According to r²SCAN+rVV10, the Ba2ZnAsN (101) surface [P4/mmm, No. 123] has a surface energy of 0.49 J/m². At the r²SCAN level, the Ni2Ga3 (01-11) surface [P-3m1, No. 164] (no spin) shows a surface energy of 1.37 J/m². According to r²SCAN+rVV10, the ordered Hg0.5Zn0.5O (11-20) surface [R-3m, No. 166] has a surface energy of 0.75 J/m². According to r²SCAN, the WC-type ZrSe (10-11) surface has a surface energy of 1.41 J/m².